Calculated properties

layered hexagonal (held flat) Al0.67Sc0.33N with Zn on 12.5% of the cation sites and compensating vacancies on 4.17% of the N sites, stress-free, one quasi-random Al26Sc16Zn6N46 cell by HSE06 on r2SCAN+rVV10 geometries (remark: this method missed its lab check) → theoretical electronic band gap (counting any defect levels) 1.52 eV
polar orthorhombic (Pca21) ZrO2 with Al on 6.25% of the cation sites, Y on 6.25% of the cation sites and compensating vacancies on 3.12% of the O sites, stress-free, one quasi-random Zr28Al2Y2O62 cell by HSE06 on r2SCAN+rVV10 geometries (remark: not checked against measurements; a more distorted form of the stress-free polar phase is lower) → theoretical electronic band gap (counting any defect levels) 4.90 eV
antipolar orthorhombic (Pbca) Hf0.5Zr0.5O2 with Al on 6.25% of the cation sites and compensating vacancies on 1.56% of the O sites, clamped to the polar phase's (001) plane at -1% biaxial strain, in its own lowest orientation, one quasi-random Hf15Zr15Al2O63 cell by PBEsol (remark: not checked against measurements) → theoretical electronic band gap (counting any defect levels) 3.72 eV
wurtzite AlN:Sc with 16.7% cation substitution and Sc columns running along the c axis, stress-free, Al40Sc8N48 cell by HSE06 on r2SCAN+rVV10 geometries (remark: this method missed its lab check) → theoretical electronic band gap (counting any defect levels) 4.89 eV
single-layer SnS$_2$ stacked on polar single-layer CuInP$_2$Se$_6$, √3×√3 on 1×1 cells, rotated by 30°, the polar layer strained to fit, the polar layer's dipole towards SnS2, which lies on its side with the Cu by rev-vdW-DF2 (remark: not checked against measurements) → theoretical electronic band gap 0.34 eV
polar orthorhombic (Pca21) Hf0.5Zr0.5O2 with Ti on 18.8% of the cation sites, stress-free, one quasi-random Hf13Zr13Ti6O64 cell, uniform polarization reversal with oxygen crossing the cation planes, through Pbcm by HSE06 on r2SCAN+rVV10 geometries → theoretical electronic band gap (at the transition state) 4.46 eV
ferroelectric o-phase (Pca21) of bulk Hf$_{0.5}$Zr$_{0.5}$O$_2$, ordered alloy, at +1% biaxial strain in its (111) plane by LDA on r2SCAN+rVV10 geometries (remark: not checked against measurements) → theoretical electronic band gap 3.96 eV
silicon-alloyed rutile TiO$_2$ containing 1 Si in place of Ti per 8 formula units, (110) film clamped to the lattice of SnO2, space group P1 by r2SCAN+rVV10 (remark: not checked against measurements; for one orientation of the dopants) → theoretical electronic band gap 2.67 eV
anatase TiO2 with 2 Al for Ti and 2 interstitial H in 8 formula units, lowest arrangement found, stress-free, space group P21 by DD-PBE0 on r2SCAN+rVV10 geometries (remark: not checked against measurements) → theoretical electronic band gap 3.82 eV
monolayer SnS2 on a polar monolayer of α-In2Se3-type Ga2Se3, 1×1 on 1×1 cells, the polar layer strained to fit, the polar layer's dipole away from SnS2, which lies on its sixfold side by HSE06 on r2SCAN+rVV10 geometries (remark: not checked against measurements) → theoretical electronic band gap 1.42 eV
HfO$_2$ in the polar orthorhombic Pca2₁ phase with Y on 6.25% of the cation sublattice, layered by filling adjacent cation planes ⊥ b in turn, and charge-compensating vacancies on 1.56% of O sites, stress-free, Hf30Y2O63 cell, uniform polarization reversal with the polar and spacer layers swapping roles by HSE06 on r2SCAN+rVV10 geometries (remark: another path to the same state is lower) → theoretical electronic band gap (at the transition state) 5.04 eV
Mg-doped monoclinic Hf$_{0.5}$Zr$_{0.5}$O$_2$ (P21/c) with Mg on 6.25% of cation sites and charge-compensating vacancies on 3.12% of O sites, clamped to the polar phase's (111) plane at 0% biaxial strain, in its own lowest orientation, one quasi-random Hf15Zr15Mg2O62 cell by PBEsol (remark: not checked against measurements; the monoclinic phase is strongly distorted) → theoretical electronic band gap (counting any defect levels) 3.86 eV
Be-doped, O-deficient tetragonal Hf$_{0.5}$Zr$_{0.5}$O$_2$ (P42/nmc) with Be on 6.25% of cation sites and compensating vacancies on 3.12% of O sites, stress-free, one quasi-random Hf15Zr15Be2O62 cell by r2SCAN+rVV10 (remark: not checked against measurements) → theoretical electronic band gap (counting any defect levels) 4.60 eV
perovskite cell of 8 SrTiO$_3$ units with co-substitution of 3 Sr by Y and 3 Ti by Al, one quasi-random cell, stress-free, space group P1 by PBEsol (remark: not checked against measurements) → theoretical electronic band gap 2.31 eV
vacancy-compensated La-doped Pca2₁ Hf$_{0.5}$Zr$_{0.5}$O$_2$, La on 6.25% of cation sites and vacancies on 1.56% of O sites, (001) film at -3% biaxial strain, one quasi-random Hf15Zr15La2O63 cell by PBEsol (remark: not checked against measurements) → theoretical electronic band gap (counting any defect levels) 3.70 eV
polar orthorhombic (Pca21) Hf0.5Zr0.5O2 with In on 18.8% of the cation sites and compensating vacancies on 4.69% of the O sites, stress-free, one quasi-random Hf13Zr13In6O61 cell by HSE06 on r2SCAN+rVV10 geometries (remark: not checked against measurements; the polar phase is strongly distorted; a more distorted form of the stress-free polar phase is lower) → theoretical electronic band gap (counting any defect levels) 4.72 eV
IrF4 in Fdd2 by RPBE//rev-vdW-DF2 (remark: open d shells are described poorly without a U; on a k-mesh that can miss the band edges) → theoretical electronic band gap 0.00 eV
polar orthorhombic (Pca21) ZrO2 with Gd on 6.25% of the cation sites and compensating vacancies on 1.56% of the O sites, clamped to the polar phase's (001) plane at -3% biaxial strain, in its own lowest orientation, one quasi-random Zr30Gd2O63 cell by HSE06 on r2SCAN+rVV10 geometries (remark: not checked against measurements; 4f levels left out) → theoretical electronic band gap (counting any defect levels) 5.02 eV
La-doped, O-deficient tetragonal Hf$_{0.5}$Zr$_{0.5}$O$_2$ (P42/nmc) with La on 12.5% of cation sites and compensating vacancies on 3.12% of O sites, clamped to the polar phase's (001) plane at 0% biaxial strain, in its own lowest orientation, one quasi-random Hf14Zr14La4O62 cell by HSE06 on r2SCAN+rVV10 geometries (remark: not checked against measurements; the tetragonal cell is distorted, and is tetragonal only on average) → theoretical electronic band gap (counting any defect levels) 5.44 eV
rutile TiO$_2$–HfO$_2$ with (110) superlattice ordering, 1 and 3 cation planes in turn, stress-free, space group Pm by HSE06 on r2SCAN+rVV10 geometries (remark: not checked against measurements) → theoretical electronic band gap 4.19 eV
Gd/F co-doped o-Hf$_{0.5}$Zr$_{0.5}$O$_2$ (nonpolar Pbcn, Gd on 6.25% of cation sites, F on 3.12% of anion sites), stress-free, one quasi-random Hf15Zr15Gd2O62F2 cell by HSE06 on r2SCAN+rVV10 geometries (remark: not checked against measurements; 4f levels left out) → theoretical electronic band gap (counting any defect levels) 6.26 eV
AlN in the NaCl (B1) structure containing 4.17% zinc and 2.08% vanadium on the metal sites, stress-free, one quasi-random Al45Zn2VN48 cell by HSE06 on r2SCAN+rVV10 geometries (remark: this method missed its lab check) → theoretical electronic band gap (counting any defect levels) 1.42 eV
BaTiO$_3$ perovskite, (110) film at +2% biaxial strain, space group Cm by r2SCAN+rVV10 (remark: not checked against measurements) → theoretical electronic band gap 2.89 eV
Co-doped monoclinic ZrO$_2$ (P21/c) with Co on 9.38% of cation sites and charge-compensating vacancies on 4.69% of O sites, stress-free, one quasi-random Zr29Co3O61 cell by PBEsol (remark: not checked against measurements) → theoretical electronic band gap (counting any defect levels) 0.70 eV